Crystal & Symmetry & System & Functional & Remark & Result \\
\hline
B2 MnZn & Pm-3m & on the lattice of MnAl & HISS & - & calculated band-gap energy 0.00 eV \\
Ba2Cu2O3 & C2/m & - & rev-vdW-DF2 & - & heat of formation -1.84 eV atom⁻¹ \\
Ra2NaO6Br & Fm-3m, cubic & -1% biaxial strain in the (001) plane & PBEsol & without LO-TO splitting & highest phonon wavenumber at q = 0 (without LO–TO splitting) 633 cm⁻¹ \\
In4AlN5 & R3m & - & r2SCAN & - & effective mass of electrons 0.05 m0 \\
GaRu5 & Cmmm, orthorhombic & - & r2SCAN & - & heat of formation 0.06 eV atom⁻¹ \\
CoLu2MgO6 & R-3, rhombohedral & - & PBEsol+U & doubtful: the run may have ended in a false, metastable or unconverged electronic or spin state & magnetization M 0.30 Bohr magnetons per atom \\
ordered Sr0.8Ca0.2Te & I4/mmm, tetragonal & - & r2SCAN & - & frequency of the lowest Γ-point optical mode (negative values denote imaginary frequencies) 32.76 cm⁻¹; directionally averaged lattice thermal conductivity κL at 300 K 6.588 W/mK; κph(300 K) perpendicular to the c axis 7.370 W/mK; average κL at 300 K (isotopically pure) 6.762 W/mK \\
ordered ZnS0.4Te0.6 & R3m, rhombohedral & - & r2SCAN & - & volume 24.9 A^3/atom \\
BaAs & C2/m, monoclinic & - & PBEsol & - & As-site bond distance averaged over the first neighbor shell 2.490 Å \\
Li3F2Cl & P-3m1, trigonal & - & HSE06 & - & heat of formation -2.57 eV atom⁻¹ \\
CoTa2 & I4/mcm, tetragonal & +2% biaxial strain in the (110) plane, other dimensions held & r2SCAN & - & strain energy per atom 18.98 meV atom⁻¹; avg. in-plane stress (+ = tension) 9.343 GPa \\
Zn2Mg2SeTe3 & P-4m2, tetragonal & +0.75% shear strain between [100] and [001] & HSE06 & - & calculated band-gap energy 2.52 eV \\